Simulation summary

hydrogen-containing amorphous carbon (36 at.% H, cell formula C96H54), reaction C=C + HCl → C(Cl)-CH of one molecule with one C=C bond, at one 1.36 Å bond picked as typical, with the attacked C bonded to 3 C, and the double bond's other C to 3 C at angles of 117° and 117° to the bond / PBE0-D3(BJ) on r2SCAN+rVV10 geometries (remark: the same calculation in r2SCAN+rVV10 missed its lab check on reaction energies; the glass is a bond-switching model) / ΔEr with respect to the isolated gas molecule and the empty glass host (exothermic if < 0) 1.16 eV
SrO-terminated (001) surface of tetragonal SrTiO3, bare before adsorbing 0.8 HBr per nm², reaction HBr(g) → HBr(surface, split or whole), 1.21 nm² cell / RPBE//r2SCAN+rVV10 (remark: not checked against measurements) / average ΔE of reaction over the coverage range from zero to the present coverage -2.42 eV
gaseous BCl2(StBu), name: (tert-butanethiolato)dichloroborane / CCSD(T)//ωB97X-D3(BJ) (remark: not checked against measurements) / vertical ionization potential 9.69 eV / adiabatic ionization energy 9.20 eV / adiabatic electron affinity 0.28 eV / vertical detachment energy (VDE) of the anion 1.35 eV
bare MgO(100) surface, one impact of a neutral 25 eV Ar atom, incident along the normal, aimed at a point 0.1 Å from the highest atom, which is O, on a line that passes 0.09 Å from O at the top and 0.10 Å from Mg 2.1 Å below the top, slab at 0 K, depths below the host's highest atom, negative above it / r2SCAN molecular dynamics (remark: the total energy wasn't well conserved; one trajectory, not a mean) / projectile kinetic energy at 1.2 fs 25.03 eV / projectile kinetic energy at 7.1 fs 24.93 eV / projectile kinetic energy at 13.1 fs 23.76 eV / projectile kinetic energy at 19.4 fs 16.97 eV / projectile kinetic energy at 22.4 fs 11.74 eV / projectile kinetic energy at 30 fs 3.48 eV
adjacent Nb-on-W and O-on-Se substitution pair in suspended monolayer 2H-WSe2 / rev-vdW-DF2 (remark: a carrier spreads over the cell; a lower bound, as the guest's own compounds aren't counted; not checked against measurements) / ΔEf(q = 0) at the W-rich limit, with μ_Nb set by Nb(bcc) and μ_O by O2(g) -3.54 eV / ΔEf(q = 0) at the Se-rich limit, with μ_Nb set by Nb(bcc) and μ_O by O2(g) -4.28 eV
the reaction Ni(CH2CHCH2)Cp(g) + 4 SiH2I2(g) → NiSi2(s) + CpH(g) + 2 SiI4(g) + 3/2 C2H2(g) + 9/2 H2(g) / RPBE//rev-vdW-DF2 (remark: this method missed its lab check, putting depositions too far uphill) / electronic energy of reaction 1.98 eV / ΔG_rxn (200 °C, each gas at 1 bar) -0.41 eV / ΔG_rxn (300 °C, each gas at 1 bar) -0.83 eV / ΔG_rxn (400 °C, each gas at 1 bar) -1.26 eV
amorphous In-Zn oxide (In:Zn = 1:1), O atom (bonded to 1 In and 2 Zn; 2.95 Å from the defect) at interstitial H (charge -1; as H on metal; nearest metals Zn at 1.6 Å, In at 2.0 Å, Zn at 2.4 Å, Zn at 2.7 Å and Zn at 3.1 Å) / r2SCAN (remark: not checked against measurements; a learned potential made the glass; usually not the lowest form at this charge; includes a lasting rearrangement of the glass; without the cell's charged background, about 0.2 eV higher per unit of positive charge; with the core hole its sign may differ) / O 1s binding energy shift in the initial-state approximation, relative to the O mean in the pristine film -0.46 eV / O 1s BE shift (initial state only, same atom, defective minus pristine) 0.04 eV
interstitial O near the interface of amorphous HfO2 on amorphous InGaZn4O7, 0.1 Å into the amorphous InGaZn4O7 from interface 2, bonded to 2 O at charge +2, bonded to 1 Ga + 1 Hf + 1 Zn at charge -2 / HSE06 (remark: one site in one model; a metastable level; not converged with the cell's size; this method missed its lab check) / -1/-2 CTL referenced to the VBM of amorphous InGaZn4O7 1.20 eV / (-1/-2) charge transition level below the CBM of amorphous InGaZn4O7 1.27 eV / -1/-2 CTL referenced to the VBM of amorphous HfO2 1.22 eV / (-1/-2) charge transition level below the CBM of amorphous HfO2 4.34 eV
gaseous In(dmp), name: (3-dimethylaminopropyl)indium / binary-encounter-Bethe (BEB) theory on G0W0 levels//ωB97X-D3(BJ) (remark: this method missed its lab check) / maximum total electron-impact ionization cross section 22.5 Å²
fluorine interstitial (F_i) in amorphous In-Ga oxide with In:Ga = 1:2, at a site where it rests at charge -1 as a fluoride ion, with F bonded to Ga at 1.98 Å, In at 2.17 Å, In at 2.29 Å, Fermi level at the conduction band minimum, against ½F2 / HISS (remark: a learned potential made the glass; not checked against measurements; one site in one model; includes a lasting rearrangement of the glass) / charged-state formation energy (q = -1) -3.58 eV
initial complex of IrH3F3 with AlH3 on the gas-phase ligand-exchange pathway to IrH4F2 + AlH2F, quartet / ωB97X-D3(BJ) / separation of the aluminum and fluorine atoms between which the reaction forms a bond 1.80 angstrom / Al-F MBO (bond formed on reaction) 0.66
hydrogen interstitial (H_i) in amorphous In-Si oxide with In:Si = 5:1, mean over samples / DD-PBE0 (remark: a learned potential made the glass; not checked against measurements; some of its traps are shallow in r2SCAN, and may ionise in a larger cell) / energy of the conduction band minimum relative to the (+1/-1) transition level, between each charge state's most favourable site -0.19 eV
pristine Cu2O(111), C atom (in C5H8N2; bonded to H, C and N; one of 2 alike) of reacted 1,3-dimethylimidazol-2-ylidene (turned into C5H8N2O (with O from the slab, with no bond to the surface)), coverage 0.81 per nm² / PBEsol ΔSCF on r2SCAN+rVV10 geometries (remark: its lab check passed, but had no case like this; another termination may be more stable; the surface is metastable, as it has a lower form; includes a rearrangement of the slab; other products may be lower; less sure, as electrons probably drifted into a level that the hole pulls down) / C 1s binding energy (referenced to the vacuum level of the adsorbate-free surface, calibrated to one measured line) 291.38 eV
ScPtGa (#62), (100) top surface, current along [010], single crystal with fully diffuse surfaces / r2SCAN + a Boltzmann size-effect model (remark: not checked against measurements; its bulk resistivity comes from a calculation that missed its lab check) / 295 K resistivity of a square nanowire, 5 nm × 5 nm cross-section 51.0 μΩ-cm / 295 K resistivity of a square nanowire, 10 nm × 10 nm cross-section 38.7 μΩ-cm / 295 K resistivity of a square nanowire, 20 nm × 20 nm cross-section 32.7 μΩ-cm
ligand-exchange pathway from SnCl2 + BBr3 to SnBrCl + BBr2Cl in the gas phase / ωB97X-D3(BJ) / ΔS of reaction at 1 bar and 298 K 14.3 J/(mol K) / ΔZPVE from reactants to products 0.7 kJ mol⁻¹
amorphous Ga-Zn oxide (Ga:Zn = 2:1), 24 Zn atoms, defect-free, quenched sample 6 / r2SCAN (remark: such values missed their lab check; a learned potential made the glass) / mean absolute ⁶⁷Zn NQCC (C_Q) over all Zn nuclei 24.8 MHz / magnitude of the ⁶⁷Zn quadrupole coupling constant C_Q averaged over the 20 atoms with 4 O nearest neighbors 23.3 MHz / magnitude of the ⁶⁷Zn quadrupole coupling constant C_Q averaged over the 3 atoms with 5 O nearest neighbors 23.5 MHz